Relaxed structures from a DFT study of interstitial O near the interface of amorphous Al2O3 on amorphous SiO2

They can include metastable forms and reference structures, such as a clean host or a free molecule. Learned potentials proposed many of the starting structures, and made any amorphous part.

A periodic cell (Al52O149Si35, charge -1, net moment 1 μB), relaxed in r2SCAN:
236
Lattice="11 0 0 0 11 0 0 0 24.3453" pbc="T T T"
Al 5.262 1.013 0.01
Al 2.483 8.357 0.001
Al 2.581 2.824 0.061
Si 7.171 7.157 0.128
O 3.016 6.5 0.206
O 1.034 1.931 0.306
Al 6.149 3.913 0.27
Si 8.98 5.051 0.29
O 4.286 8.843 0.385
O 2.37 10.287 0.549
Al 0.909 0.212 0.707
Al 10.512 2.73 0.731
O 7.811 4.152 1.018
O 6.281 6.266 1.099
Al 9.818 7.696 1.134
O 8.07 8.193 1.104
O 9.341 1.565 1.159
O 9.577 5.957 1.542
Al 3.782 10.133 1.594
O 4.993 0.428 1.719
O 1.914 8.034 1.662
O 2.793 3.3 1.784
O 5.64 3.58 1.897
Al 2.551 6.431 2.089
O 10.923 3.452 2.318
O 10.496 8.449 2.506
O 0.591 10.848 2.459
Al 8.51 1.082 2.574
O 1.183 5.332 2.623
O 4.066 5.601 2.554
O 7.463 10.692 2.601
Al 5.596 6.482 2.688
Al 7.355 8.96 2.7
Al 4.168 3.772 2.817
Al 1.189 9.167 2.8
Al 7.236 3.941 2.877
Al 10.326 5.089 2.896
Al 1.546 3.458 3.042
O 5.812 8.185 2.95
Al 5.775 1.073 3.247
O 7.217 2.149 3.23
O 3.051 9.91 3.179
O 8.829 4.339 3.605
O 9.636 1.273 3.945
O 4.508 2.27 3.86
O 6.332 5.293 3.856
O 2.549 6.946 3.939
Al 0.333 0.758 3.95
O 1.631 1.919 3.972
O 8.365 8.331 3.999
O 10.291 6.21 4.249
O 2.779 4.023 4.278
Al 10.134 7.96 4.264
O 0.792 8.723 4.494
O 5.518 10.878 4.595
Al 3.861 10.268 4.69
Al 2.879 5.607 5.007
Al 3.142 2.262 5.052
Al 9.164 5.131 5.273
Al 9.405 2.338 5.356
O 10.832 3.36 5.397
Al 2.036 7.968 5.397
O 0.219 10.904 5.516
O 3 0.497 5.64
O 3.582 8.792 5.619
Al 6.206 5.823 5.68
Al 7.836 8.146 5.713
O 4.389 5.579 5.798
O 7.951 6.308 5.777
O 8.341 3.601 5.981
O 7.946 10.006 6.015
Al 6.481 0.01 6.157
O 6.076 7.62 6.198
O 9.734 8.257 6.159
O 1.932 6.476 6.312
Al 9.654 10.41 6.418
Al 1.597 0.039 6.633
O 6.507 1.623 6.647
O 9.442 1.229 6.715
O 3.444 2.995 6.694
O 10.224 5.487 6.716
Al 4.712 8.475 6.915
Al 10.939 3.95 7.024
O 6.112 4.552 7.031
Al 7.125 3.119 7.131
O 5.607 9.955 7.216
Al 4.361 4.508 7.316
O 1.703 9.508 7.428
Al 9.846 6.953 7.597
O 1.247 1.431 7.691
O 1.49 4.227 7.737
Al 1.829 5.926 8.033
Al 2.443 2.779 8.238
O 10.066 10.478 8.166
Al 10.484 1.295 8.295
O 10.102 3.094 8.36
O 3.583 5.843 8.37
O 0.396 6.926 8.544
O 8.773 8.101 8.548
O 4.037 8.739 8.571
O 8.659 5.666 8.737
O 7.371 3.245 8.951
O 4.274 3.58 8.989
Al 2.438 9.382 8.995
Al 5.7 9.607 8.979
Al 8.916 9.699 9.226
Al 8.968 4.037 9.335
O 7.31 10.387 9.317
Al 7.745 6.982 9.414
O 6.237 7.915 9.646
O 5.05 0.119 9.713
Al 5.855 3.627 9.822
O 1.919 2.717 9.948
O 2.433 10.845 10.008
Al 3.763 5.31 10.147
O 1.768 5.465 10.143
O 10.823 1.024 10.165
Al 0.671 6.901 10.292
O 1.919 8.2 10.312
O 5.647 5.266 10.411
Al 6.66 0.641 10.502
Al 1.568 1.221 10.813
O 9.506 9.859 10.836
O 8.283 1.221 10.932
O 9.787 4.162 10.884
O 5.912 2.402 11.113
O 4.026 6.847 11.139
Al 4.015 10.824 11.106
Si 9.644 0.407 11.192
O 7.802 6.741 11.158
Al 5.879 6.969 11.226
Al 1.512 3.951 11.26
O 10.348 7.276 11.273
Si 2.96 7.978 11.613
O 3.317 4.146 11.683
O 3.719 9.314 11.891
O 5.812 10.922 11.944
O 3.088 0.974 12.092
O 0.94 2.36 12.199
O 7.595 3.98 12.226
Si 9.057 7.071 12.184
Si 9.177 4.285 12.383
Si 6.436 2.964 12.595
O 0.908 4.969 12.58
O 10.186 0.605 12.707
O 2.019 7.38 12.767
O 6.024 7.771 12.791
O 9.255 5.735 13.073
O 8.591 8.246 13.185
Si 10.779 1.991 13.309
O 5.312 3.874 13.331
Si 3.706 4.024 13.279
O 9.729 3.185 13.4
Si 6.101 0.254 13.498
O 6.862 1.702 13.519
Si 1.649 5.993 13.552
Si 3.25 1.106 13.719
Si 7.084 8.425 13.802
O 3.118 2.693 14.017
O 3.07 5.308 14.042
O 6.908 10.03 14.125
O 4.668 0.506 14.203
O 2.151 0.222 14.496
O 0.692 6.437 14.754
O 0.137 1.723 14.855
O 7.012 7.736 15.262
Si 1.074 0.663 15.624
Si 0.017 6.559 16.196
O 0.293 10.403 16.224
O 9.837 5.466 16.419
O 10.369 8.027 16.442
O 1.825 1.405 16.821
Si 6.88 7.878 16.855
O 1.19 6.336 17.274
O 5.423 7.343 17.296
Si 10.715 9.35 17.305
O 7.128 9.458 17.28
O 7.827 6.764 17.544
O 8.214 1.217 17.602
O 1.736 3.822 17.702
Si 8.867 5.552 17.723
O 8.197 4.053 17.901
O 3.236 8.384 17.971
Si 1.851 2.289 18.149
O 9.466 9.99 18.088
Si 7.991 10.62 18.071
Si 1.899 5.316 18.286
O 3.457 5.761 18.344
Si 4.257 7.184 18.369
O 0.72 8.947 18.492
Si 8.011 2.568 18.557
O 3.27 2.048 18.89
O 9.782 6.09 18.949
Si 2.214 9.012 19.049
O 6.5 2.309 19.133
O 0.701 1.791 19.205
O 2.564 10.553 19.268
O 7.261 10.807 19.521
O 1.143 5.322 19.726
O 9.02 2.541 19.847
Si 3.279 0.817 19.948
O 4.785 7.365 19.906
Si 6.291 0.993 20.081
O 4.796 0.429 20.202
Si 10.695 5.844 20.267
O 2.399 8.138 20.397
Si 0.734 1.45 20.815
O 9.759 4.82 21.086
Si 3.744 7.601 21.148
O 2.311 1.245 21.193
Si 9.563 3.256 21.216
O 10.854 0.189 21.285
O 10.977 7.02 21.289
O 6.594 1.437 21.573
O 0.028 2.677 21.59
O 3.544 6.259 22.007
O 4.298 8.795 22.106
O 9.85 9.061 22.171
O 8.472 3.009 22.388
Si 0.016 7.978 22.588
Si 10.016 10.607 22.571
O 8.614 0.413 22.794
Si 7.63 1.681 22.751
O 1.527 8.453 22.908
O 2.427 4.231 23.419
Si 3.524 5.396 23.404
O 6.418 8.024 23.369
Si 5.225 9.111 23.388
O 5.744 10.6 23.488
O 5.003 4.745 23.634
O 8.164 6.107 23.704
O 3.869 1.836 23.955
O 6.65 2.142 24.022
O 10.538 7.359 23.989
O 10.759 10.587 23.977
O 10.137 4.117 24.105

A periodic cell (Al52O149Si35), relaxed in r2SCAN:
236
Lattice="11 0 0 0 11 0 0 0 24.3453" pbc="T T T"
O 2.883 6.359 0.041
Al 2.42 8.247 0.037
Al 5.31 1.033 0.131
Si 7.116 7.339 0.242
O 1.101 1.97 0.369
Si 8.906 5.092 0.435
O 4.226 8.654 0.362
O 3.988 2.191 0.484
Al 5.974 4.721 0.576
O 2.406 10.203 0.635
Al 0.959 0.202 0.748
Al 10.576 2.788 0.929
O 9.463 1.528 1.196
O 2.449 4.276 1.231
O 7.644 4.313 1.171
O 6.048 6.461 1.158
Al 9.839 7.725 1.227
O 8.069 8.236 1.257
O 9.59 5.991 1.647
Al 3.873 9.947 1.622
O 1.843 7.815 1.683
O 5.08 0.26 1.764
Al 2.35 6.082 1.892
O 5.403 3.973 2.052
Al 4.177 2.768 2.228
O 2.505 3.313 2.33
O 10.915 3.526 2.497
O 0.67 10.794 2.49
Al 8.515 1.22 2.562
O 10.504 8.512 2.589
O 7.478 10.795 2.741
Al 7.382 9.048 2.815
Al 1.29 9.076 2.831
Al 5.39 6.722 2.877
O 5.761 8.423 2.899
Al 7.115 4.064 3.004
Al 10.316 5.135 3.035
O 7.104 2.222 3.139
O 3.681 6.283 3.119
O 1.249 5.47 3.242
O 3.095 9.767 3.187
Al 5.946 0.813 3.303
O 4.44 1.926 3.742
O 8.74 4.327 3.725
Al 1.241 3.561 3.751
Al 0.321 0.69 3.949
O 6.349 5.574 3.887
O 9.634 1.292 3.956
O 8.36 8.407 4.099
O 1.606 1.831 4.164
O 10.071 6.288 4.311
Al 10.178 8.006 4.333
O 0.979 8.492 4.494
Al 2.905 5.685 4.735
Al 3.88 10.181 4.705
O 5.571 10.734 4.681
O 2.656 3.955 4.764
Al 3.205 2.232 5.121
Al 9.429 2.412 5.316
O 10.902 3.457 5.261
Al 9.082 5.213 5.356
O 0.25 10.761 5.484
O 3.061 0.417 5.682
Al 6.158 5.932 5.718
O 3.537 8.726 5.653
O 4.351 5.675 5.761
Al 7.86 8.203 5.81
O 7.938 6.378 5.994
Al 1.838 8.281 5.982
O 8.439 3.643 6.103
O 1.941 6.551 6.15
O 7.974 10.031 6.138
Al 6.493 -0.001 6.236
O 6.065 7.722 6.151
O 9.823 8.319 6.191
Al 9.687 10.435 6.444
Al 1.605 0.091 6.605
O 6.603 1.65 6.553
O 9.598 1.279 6.655
O 10.281 5.496 6.714
O 3.627 2.837 6.802
Al 4.701 8.484 6.941
Al 0.003 3.959 6.973
O 6.082 4.566 6.965
Al 7.116 3.158 7.129
Al 4.322 4.537 7.237
O 5.581 9.974 7.27
O 1.662 9.462 7.384
O 1.583 4.206 7.642
Al 9.83 6.931 7.623
O 1.281 1.434 7.684
Al 1.856 5.929 7.872
O 10.075 10.526 8.185
Al 10.526 1.335 8.31
Al 2.534 2.776 8.267
O 10.163 3.135 8.334
O 3.578 5.907 8.303
O 0.461 6.951 8.47
O 8.758 8.136 8.524
O 3.986 8.762 8.573
O 8.706 5.711 8.734
O 7.369 3.298 8.932
O 4.256 3.683 9.024
Al 2.409 9.375 9.041
Al 5.686 9.631 9.017
Al 8.907 9.732 9.231
Al 8.994 4.061 9.305
O 7.299 10.421 9.326
Al 7.734 7.009 9.403
O 6.218 7.942 9.626
O 5.034 0.154 9.719
Al 5.858 3.679 9.834
O 1.939 2.715 9.942
O 2.402 10.857 9.986
Al 3.757 5.335 10.099
O 1.782 5.441 10.112
O 10.824 1.063 10.166
Al 0.69 6.862 10.243
O 1.896 8.196 10.327
O 5.664 5.324 10.388
Al 6.653 0.679 10.516
Al 1.565 1.24 10.831
O 9.511 9.894 10.833
O 8.282 1.254 10.924
O 9.77 4.17 10.864
O 5.913 2.437 11.109
O 7.794 6.777 11.136
O 4.013 6.858 11.131
Al 4.014 10.842 11.117
Si 9.642 0.443 11.196
Al 5.872 6.994 11.23
O 10.337 7.273 11.177
Al 1.541 3.967 11.259
Si 2.947 7.979 11.63
O 3.329 4.163 11.688
O 3.713 9.32 11.862
O 5.802 10.946 11.944
O 3.063 0.972 12.092
Si 9.071 7.101 12.138
O 0.944 2.396 12.193
O 7.586 4.015 12.228
Si 9.17 4.314 12.365
O 0.905 5.008 12.547
Si 6.431 2.996 12.604
O 10.192 0.645 12.705
O 2.021 7.404 12.803
O 6.038 7.798 12.791
O 9.267 5.772 13.033
O 8.615 8.284 13.133
Si 10.782 2.035 13.307
O 5.31 3.903 13.341
Si 3.701 4.043 13.286
O 9.727 3.222 13.388
Si 6.099 0.272 13.502
O 6.853 1.723 13.514
Si 1.627 6.004 13.562
Si 3.241 1.114 13.724
Si 7.12 8.449 13.787
O 3.122 2.701 14.012
O 3.043 5.311 14.055
O 6.924 10.052 14.112
O 4.659 0.507 14.197
O 2.137 0.236 14.495
O 0.155 1.783 14.849
O 0.642 6.417 14.755
O 7.101 7.761 15.249
Si 1.054 0.688 15.616
Si 10.951 6.573 16.191
O 0.225 10.441 16.17
O 9.763 5.496 16.447
O 10.321 8.053 16.414
O 1.81 1.39 16.834
Si 6.861 7.895 16.832
O 5.364 7.364 17.151
O 1.113 6.357 17.282
Si 10.662 9.388 17.259
O 7.067 9.472 17.291
O 8.138 1.238 17.624
O 7.758 6.779 17.592
O 1.729 3.832 17.667
Si 8.809 5.571 17.766
O 3.185 8.433 17.876
O 8.161 4.065 17.964
Si 1.858 2.308 18.14
O 9.416 10.016 18.054
Si 7.937 10.634 18.078
Si 4.209 7.223 18.237
Si 1.855 5.328 18.258
O 3.405 5.804 18.279
O 0.687 9.024 18.44
Si 7.984 2.573 18.608
O 3.281 2.076 18.881
O 9.726 6.098 19
Si 2.186 9.064 18.974
O 0.722 1.831 19.22
O 2.574 10.588 19.248
O 6.499 2.328 19.251
O 7.247 10.801 19.55
O 1.109 5.301 19.706
O 4.769 7.42 19.764
Si 3.295 0.844 19.935
O 9.029 2.498 19.872
O 4.795 0.449 20.244
Si 6.305 0.984 20.161
Si 10.665 5.796 20.285
O 2.363 8.174 20.319
Si 0.756 1.448 20.812
Si 3.722 7.602 20.997
O 9.749 4.758 21.113
O 10.927 0.137 21.234
O 2.343 1.271 21.206
Si 9.549 3.194 21.257
O 10.974 6.925 21.36
O 0.022 2.622 21.642
O 6.609 1.347 21.677
O 3.497 6.229 21.794
O 4.322 8.683 22.035
O 9.892 9.033 22.17
O 8.486 2.933 22.447
Si 10.105 10.581 22.538
Si 0.003 7.928 22.616
O 8.689 0.324 22.768
Si 7.686 1.58 22.84
O 1.517 8.389 22.929
O 2.572 4.063 22.965
Si 3.485 5.377 23.162
Si 5.079 9.125 23.36
O 5.176 10.697 23.429
O 6.475 8.3 23.495
O 4.987 4.883 23.556
O 8.025 6.169 23.89
O 10.893 10.607 23.924
O 10.478 7.371 24.043
O 6.822 1.808 24.192
Al 2.479 2.968 24.261
O 10.035 4.119 24.269

A periodic cell (Al52O149Si35, charge -1, net moment 1 μB), relaxed in r2SCAN:
236
Lattice="11 0 0 0 11 0 0 0 24.3453" pbc="T T T"
Al 5.273 0.988 0.026
Al 2.606 2.815 0.098
O 3.05 6.514 0.104
Si 7.268 7.16 0.121
Al 6.141 3.848 0.251
Si 9.002 5.006 0.298
O 1.077 1.894 0.384
O 4.379 8.797 0.417
O 2.506 10.329 0.483
Al 0.996 0.155 0.754
Al 10.538 2.685 0.803
O 7.799 4.135 1.005
O 6.34 6.305 1.083
O 8.178 8.174 1.115
O 9.337 1.534 1.16
Al 9.921 7.642 1.172
O 9.588 5.914 1.554
O 1.986 8.083 1.562
Al 3.84 10.079 1.609
O 5.011 0.416 1.744
O 2.826 3.317 1.808
O 5.639 3.563 1.895
Al 2.564 6.428 1.934
O 10.934 3.417 2.383
O 1.201 5.364 2.532
O 4.086 5.647 2.485
O 0.691 10.738 2.502
Al 8.51 1.052 2.567
Al 5.622 6.492 2.65
O 10.636 8.302 2.58
O 7.52 10.639 2.6
Al 7.436 8.923 2.701
Al 4.184 3.844 2.831
Al 7.233 3.917 2.858
Al 10.338 5.053 2.907
Al 1.32 9.011 2.918
Al 1.565 3.493 3.037
O 5.889 8.168 2.995
O 7.212 2.121 3.239
O 3.109 9.834 3.193
Al 5.727 1.118 3.268
O 8.807 4.322 3.607
O 2.328 6.904 3.724
O 6.283 5.264 3.839
Al 0.355 0.741 3.917
O 9.646 1.24 3.942
O 4.502 2.333 3.893
O 1.641 1.934 3.98
O 8.451 8.306 4.006
O 2.741 4.113 4.306
O 10.322 6.133 4.297
Al 10.208 7.886 4.313
O 0.823 8.72 4.641
O 5.492 10.89 4.6
Al 3.85 10.237 4.716
Al 3.119 2.313 5.046
Al 2.769 5.781 4.971
Al 9.387 2.323 5.335
Al 9.141 5.102 5.271
O 10.813 3.329 5.425
O 0.208 10.937 5.532
Al 6.158 5.83 5.629
O 2.992 0.5 5.651
Al 7.85 8.121 5.688
O 3.509 8.765 5.655
O 4.301 5.688 5.782
O 7.921 6.282 5.757
O 8.309 3.576 5.976
Al 1.808 8.308 5.995
O 7.938 9.986 6.009
Al 6.467 10.992 6.147
O 6.077 7.623 6.167
O 9.737 8.207 6.202
O 1.871 6.598 6.365
Al 9.627 10.438 6.41
Al 1.57 0.135 6.622
O 9.405 1.232 6.724
O 6.473 1.595 6.674
O 3.409 3.009 6.697
O 10.173 5.455 6.754
Al 4.707 8.437 6.888
Al 10.905 3.93 7.038
O 6.033 4.54 6.958
Al 7.065 3.118 7.098
O 5.585 9.93 7.2
Al 4.289 4.556 7.263
O 1.643 9.504 7.389
Al 9.773 6.919 7.622
O 1.221 1.448 7.729
O 1.459 4.236 7.737
Al 1.774 5.926 8.055
O 10.051 10.473 8.164
Al 10.438 1.301 8.305
Al 2.438 2.81 8.259
O 10.063 3.09 8.382
O 3.534 5.864 8.37
O 3.973 8.747 8.53
O 0.344 6.948 8.554
O 8.719 8.105 8.56
O 8.6 5.679 8.745
O 7.311 3.272 8.924
O 4.21 3.603 8.982
Al 2.405 9.383 9.014
Al 5.66 9.615 8.96
Al 8.877 9.706 9.217
Al 8.914 4.043 9.328
O 7.269 10.396 9.304
Al 7.681 6.997 9.417
O 6.17 7.927 9.642
O 5.002 0.123 9.692
Al 5.801 3.639 9.801
O 1.877 2.729 9.957
O 2.383 10.857 9.978
Al 3.72 5.316 10.139
O 1.716 5.475 10.135
O 10.782 1.026 10.17
Al 0.617 6.906 10.302
O 1.87 8.208 10.309
O 5.601 5.278 10.4
Al 6.618 0.653 10.481
Al 1.521 1.232 10.814
O 9.456 9.872 10.832
O 8.239 1.238 10.912
O 9.74 4.178 10.879
O 5.864 2.411 11.092
O 3.976 6.852 11.137
Al 3.982 10.838 11.096
Si 9.594 0.418 11.193
O 7.744 6.756 11.158
Al 5.827 6.978 11.23
Al 1.464 3.96 11.263
O 10.295 7.29 11.275
Si 2.915 7.985 11.613
O 3.271 4.16 11.675
O 3.673 9.325 11.867
O 5.766 10.934 11.925
O 3.031 0.974 12.075
O 0.891 2.367 12.204
O 7.552 3.984 12.211
Si 9.003 7.083 12.182
Si 9.131 4.296 12.378
Si 6.391 2.971 12.577
O 0.864 4.987 12.575
O 10.125 0.62 12.71
O 1.971 7.394 12.764
O 5.971 7.777 12.797
O 9.2 5.747 13.069
O 8.54 8.266 13.171
Si 10.729 2 13.318
O 5.27 3.881 13.315
Si 3.665 4.036 13.268
O 9.686 3.2 13.4
Si 6.052 0.262 13.484
O 6.816 1.707 13.499
Si 1.609 6.003 13.553
Si 3.197 1.115 13.706
Si 7.039 8.432 13.803
O 3.072 2.704 13.998
O 3.034 5.321 14.031
O 6.851 10.037 14.117
O 4.616 0.516 14.18
O 2.099 0.234 14.483
O 0.661 6.443 14.759
O 0.088 1.724 14.861
O 7.001 7.738 15.258
Si 1.035 0.668 15.631
Si 0.015 6.549 16.217
O 0.27 10.399 16.23
O 9.843 5.449 16.438
O 10.369 8.017 16.468
O 1.799 1.408 16.818
Si 6.887 7.869 16.855
O 1.205 6.32 17.272
O 5.428 7.332 17.285
Si 10.72 9.342 17.326
O 7.145 9.448 17.276
O 7.831 6.749 17.536
O 8.225 1.204 17.619
O 1.752 3.809 17.725
Si 8.869 5.539 17.741
O 8.2 4.04 17.919
O 3.252 8.385 17.968
O 9.474 9.975 18.118
Si 8 10.607 18.085
Si 1.856 2.272 18.163
Si 1.909 5.307 18.299
O 3.465 5.761 18.357
Si 4.271 7.183 18.369
O 0.742 8.944 18.497
Si 8.025 2.554 18.58
O 3.285 2.018 18.878
O 9.777 6.085 18.966
Si 2.236 9 19.059
O 0.719 1.765 19.226
O 6.519 2.293 19.163
O 2.585 10.537 19.298
O 7.262 10.78 19.527
O 1.143 5.319 19.73
O 9.043 2.529 19.86
O 4.822 7.372 19.896
Si 3.299 0.81 19.963
Si 6.314 0.973 20.109
O 4.814 0.426 20.233
Si 10.698 5.838 20.282
O 2.433 8.108 20.391
Si 0.757 1.434 20.842
O 9.774 4.806 21.101
Si 3.772 7.554 21.142
O 2.34 1.252 21.207
Si 9.581 3.241 21.235
O 10.901 0.165 21.332
O 10.985 7.017 21.297
O 6.65 1.392 21.596
O 0.047 2.664 21.603
O 3.564 6.171 21.926
O 4.313 8.698 22.169
O 9.867 9.044 22.226
O 8.489 2.991 22.403
Si 0.049 7.965 22.606
Si 10.067 10.585 22.628
O 8.668 0.394 22.837
Si 7.675 1.65 22.783
O 1.555 8.483 22.864
O 2.446 4.206 23.43
Si 3.552 5.36 23.358
O 6.533 8.053 23.364
Si 5.288 9.076 23.407
O 5.735 10.589 23.473
O 5.039 4.74 23.616
O 8.236 6.088 23.697
O 3.945 1.906 23.975
O 6.68 2.099 24.043
O 10.63 7.323 24.014
O 10.826 10.556 24.025
O 10.161 4.058 24.146
Al 2.558 8.409 24.269

A periodic cell (Al52O149Si35), relaxed in HSE06:
236
Lattice="11 0 0 0 11 0 0 0 24.3453" pbc="T T T"
Al 5.348 0.979 0.095
Al 2.496 2.882 0.082
Si 7.195 7.423 0.201
O 4.18 8.691 0.313
O 1.034 1.943 0.35
Si 8.907 5.148 0.367
O 4.065 2.135 0.453
Al 5.998 4.828 0.538
O 2.409 10.325 0.564
Al 0.887 0.209 0.763
Al 10.508 2.792 0.846
O 7.654 4.343 1.067
O 6.172 6.539 1.141
O 9.437 1.52 1.182
Al 9.893 7.755 1.204
O 8.151 8.337 1.191
O 9.525 6.043 1.607
O 1.859 8.028 1.606
Al 3.851 9.985 1.593
O 5.132 0.198 1.718
O 2.628 3.673 1.706
Al 2.219 6.299 1.658
O 5.465 4.046 1.998
Al 4.167 2.93 2.116
O 10.882 3.51 2.414
O 3.807 6.224 2.505
O 0.645 10.84 2.51
Al 8.51 1.272 2.577
O 10.548 8.489 2.601
O 1.121 5.538 2.748
Al 7.454 9.103 2.781
O 7.497 10.844 2.78
Al 10.283 5.137 2.946
Al 5.478 6.814 2.855
O 5.838 8.496 2.855
Al 1.281 9.151 2.882
Al 7.103 4.103 2.955
O 7.086 2.268 3.099
Al 1.513 3.723 3.126
Al 5.919 0.867 3.244
O 3.076 9.857 3.163
O 4.397 2.023 3.606
O 8.715 4.42 3.65
O 3.573 6.924 3.769
Al 0.339 0.88 3.906
O 1.651 2.037 3.864
O 6.285 5.598 3.9
O 9.614 1.354 3.967
O 8.399 8.368 4.05
O 10.206 6.226 4.316
Al 10.208 7.96 4.328
O 2.699 4.152 4.414
O 0.981 8.528 4.537
Al 3.84 10.3 4.678
O 5.526 10.848 4.672
Al 3.129 2.378 4.958
Al 2.966 5.754 5.027
Al 9.121 5.177 5.325
Al 9.431 2.36 5.413
O 10.877 3.318 5.426
O 0.246 10.898 5.446
O 2.965 0.561 5.569
Al 6.194 5.92 5.747
O 3.535 8.854 5.661
Al 7.878 8.197 5.757
O 4.4 5.661 5.943
O 7.971 6.373 5.945
O 8.378 3.627 6.029
Al 1.858 8.344 6.015
O 6.085 7.724 6.125
O 7.975 10.027 6.067
Al 6.506 0.021 6.209
O 9.822 8.32 6.174
O 1.983 6.622 6.3
Al 9.687 10.423 6.428
Al 1.587 0.163 6.578
O 6.573 1.649 6.617
O 9.493 1.226 6.739
O 3.505 2.974 6.667
O 10.262 5.483 6.729
Al 4.735 8.534 6.888
Al 10.976 3.948 7.027
O 6.136 4.569 7.029
Al 7.139 3.146 7.152
Al 4.382 4.501 7.336
O 5.629 9.984 7.268
O 1.673 9.543 7.375
Al 9.817 6.916 7.625
O 1.265 1.456 7.704
O 1.542 4.239 7.696
Al 1.851 5.925 8.03
Al 2.507 2.8 8.232
O 10.108 10.479 8.174
Al 10.504 1.313 8.323
O 10.127 3.112 8.37
O 3.581 5.818 8.418
O 0.425 6.967 8.511
O 8.755 8.119 8.521
O 3.997 8.753 8.521
O 8.699 5.7 8.754
O 7.382 3.282 8.961
O 4.3 3.536 8.967
Al 2.438 9.403 9.019
Al 5.711 9.598 9.009
Al 8.936 9.71 9.227
Al 8.984 4.055 9.338
Al 7.742 7.003 9.415
O 7.32 10.37 9.352
O 6.211 7.902 9.629
O 5.059 0.102 9.731
Al 5.856 3.628 9.838
O 1.931 2.739 9.931
O 2.432 10.871 9.977
O 1.739 5.477 10.132
O 10.834 1.04 10.165
Al 3.749 5.326 10.181
Al 0.661 6.912 10.279
O 1.909 8.217 10.308
O 5.622 5.265 10.423
Al 6.669 0.63 10.532
Al 1.579 1.251 10.808
O 9.546 9.871 10.825
O 8.293 1.211 10.931
O 9.766 4.171 10.891
O 5.926 2.398 11.119
O 7.779 6.749 11.148
O 4.012 6.865 11.149
Al 4.022 10.835 11.119
Si 9.659 0.416 11.195
Al 5.868 6.965 11.233
O 10.314 7.28 11.223
Al 1.501 3.966 11.251
Si 2.941 7.988 11.624
O 3.305 4.166 11.676
O 3.693 9.327 11.881
O 5.799 10.927 11.962
O 3.076 0.983 12.075
O 0.938 2.385 12.178
Si 9.043 7.083 12.165
O 7.584 3.983 12.252
Si 9.163 4.298 12.388
Si 6.429 2.963 12.61
O 0.897 4.985 12.562
O 10.201 0.627 12.702
O 1.992 7.387 12.764
O 6.018 7.772 12.791
O 9.244 5.756 13.057
O 8.578 8.269 13.147
Si 10.785 2.018 13.3
O 5.293 3.871 13.323
Si 3.691 4.031 13.275
O 9.733 3.204 13.397
Si 6.083 0.255 13.519
O 6.845 1.699 13.533
Si 1.629 5.994 13.55
Si 3.233 1.111 13.707
Si 7.083 8.424 13.797
O 3.101 2.697 13.997
O 3.052 5.313 14.031
O 6.882 10.022 14.134
O 4.644 0.512 14.201
O 2.127 0.217 14.452
O 0.663 6.41 14.75
O 0.159 1.76 14.839
O 7.063 7.721 15.248
Si 1.053 0.65 15.584
O 0.225 10.397 16.122
Si 10.969 6.534 16.184
O 9.781 5.458 16.424
O 10.345 8.01 16.41
O 1.82 1.329 16.805
Si 6.862 7.842 16.835
O 5.385 7.285 17.177
Si 10.683 9.357 17.231
O 1.126 6.287 17.268
O 7.08 9.417 17.287
O 8.149 1.19 17.581
O 7.78 6.732 17.569
O 1.692 3.752 17.679
Si 8.827 5.524 17.741
O 8.181 4.018 17.919
O 3.202 8.333 17.861
O 9.435 9.98 18.02
Si 7.955 10.591 18.049
Si 1.857 2.225 18.123
Si 1.852 5.251 18.245
O 3.409 5.703 18.248
Si 4.212 7.121 18.238
O 0.723 9.013 18.401
Si 8.004 2.527 18.56
O 3.29 2.017 18.846
Si 2.217 9.003 18.944
O 9.736 6.049 18.98
O 0.742 1.694 19.196
O 6.521 2.291 19.201
O 2.646 10.513 19.213
O 7.275 10.769 19.518
O 1.113 5.258 19.693
O 9.05 2.454 19.819
O 4.747 7.292 19.774
Si 3.327 0.786 19.899
Si 6.334 0.955 20.12
O 4.83 0.417 20.206
Si 10.67 5.748 20.267
O 2.365 8.112 20.288
Si 0.791 1.368 20.8
Si 3.691 7.501 20.991
O 9.755 4.702 21.078
O 2.377 1.2 21.169
Si 9.58 3.134 21.205
O 10.976 0.078 21.3
O 10.977 6.868 21.355
O 6.646 1.329 21.626
O 0.062 2.582 21.565
O 3.39 6.13 21.771
O 4.318 8.566 22.03
O 9.87 8.969 22.166
O 8.552 2.849 22.413
Si 0.015 7.895 22.586
Si 10.104 10.508 22.56
O 8.692 0.252 22.736
Si 7.713 1.522 22.801
O 1.505 8.464 22.829
O 2.514 4.015 23.164
Si 3.395 5.352 23.184
Si 5.067 9.119 23.318
O 5.134 10.691 23.338
O 6.49 8.363 23.483
O 4.921 4.974 23.59
O 8.072 6.252 23.812
O 10.587 7.351 24.049
O 10.835 10.501 23.983
O 6.863 1.731 24.15
O 10.031 4.163 24.216
O 2.719 6.368 24.31
Al 2.367 8.493 24.301
